{"formula": "Au", "sg": "R-3m", "case": "neutral oxygen at an interstitial site, calculated in a cell of 27 atoms", "xc": "HSE06+D3(BJ)", "remark": "doubtful", "DOS within ~0.4 eV of EF [states/eV per atom]": 0.193}
{"formula": "TiFePt2 intermetallic", "sg": "P4/mmm", "xc": "r2SCAN-L", "remark": "doubtful", "DOS within ~0.4 eV of EF [states/eV per atom]": 0.519, "spin polarisation of the electronic states near the Fermi level [%]": -72.41, "largest atomic spin magnetic moment [μ_B]": 2.508}
{"formula": "TaNb2WCo12 intermetallic", "sg": "P3m1", "case": "substitutional zirconium impurity at the niobium site (site 1 of 2), sublattice concentration 1/6", "xc": "GGA-PBEsol", "DOS within ~0.4 eV of EF [states/eV per atom]": 1.027}
{"formula": "Ni5Ga2Si", "sg": "I4/mmm", "case": "neutral Si vacancy, 32-atom cell", "xc": "r²SCAN", "remark": "doubtful: the average over energy may be far from the value at the Fermi level itself, and can even change the other way", "DOS within ~0.4 eV of EF [states/eV per atom]": 0.772}
{"formula": "1T-TaS2", "xc": "PBEsol+SOC", "DOS within ~0.4 eV of EF [states/eV per atom]": 0.464}
{"formula": "MnFe6Pt2Ni intermetallic", "sg": "P4mm", "case": "substitutional cobalt impurity at the iron site (next to 8 Fe and 4 Ni), x_Co = 16.7%", "xc": "DFT-LDA", "DOS within ~0.4 eV of EF [states/eV per atom]": 1.252, "spin polarisation of the electronic states near the Fermi level [%]": -21.97, "net spin magnetisation per cell [μ_B]": 14.3, "largest atomic spin magnetic moment [μ_B]": 2.685}
{"formula": "Pd3Nb6S16Br2", "sg": "Cm", "case": "closely spaced impurity pair", "xc": "r²SCAN", "DOS within ~0.4 eV of EF [states/eV per atom]": 0.211}
{"formula": "Sc2Pd2Ag intermetallic", "sg": "P4/mbm", "xc": "HSE", "DOS within ~0.4 eV of EF [states/eV per atom]": 0.576}
{"formula": "Ru6Pt", "sg": "P-3m1", "xc": "GGA-PBEsol", "DOS within ~0.4 eV of EF [states/eV per atom]": 0.882, "GH [GPa]": 177.7, "Hill-averaged Young's modulus [GPa]": 453.1, "elastic modulus C11 [GPa]": 598.3, "elastic modulus C12 [GPa]": 216.9, "elastic modulus C13 [GPa]": 188.6}
{"formula": "Pt5Ni4Cu intermetallic", "sg": "P4/mmm", "case": "substitutional gallium impurity at the platinum site (site 1 of 3), x_Ga = 20%", "xc": "HSE", "DOS within ~0.4 eV of EF [states/eV per atom]": 0.369, "spin polarisation of the electronic states near the Fermi level [%]": -27.29, "net spin magnetisation per cell [μ_B]": 3.844, "largest atomic spin magnetic moment [μ_B]": 1.284}
{"formula": "TaFePt2 intermetallic", "sg": "P4/mmm", "case": "substitutional molybdenum impurity at the iron site, sublattice concentration 1/8", "xc": "r²SCAN", "DOS within ~0.4 eV of EF [states/eV per atom]": 0.512, "spin polarisation of the electronic states near the Fermi level [%]": -21.63, "net spin magnetisation per cell [μ_B]": 10.56, "largest atomic spin magnetic moment [μ_B]": 2.247}
{"formula": "Rb2PdPtO4 (rubidium palladium platinum oxide)", "sg": "Pm", "case": "neutral vacant rubidium site (next to 6 O and 3 Pt), calculated in a cell of 32 atoms", "xc": "GGA-PBEsol", "remark": "doubtful: it relaxed to a cell whose proportions differ from the given one's by over 8%", "DOS within ~0.4 eV of EF [states/eV per atom]": 0.775}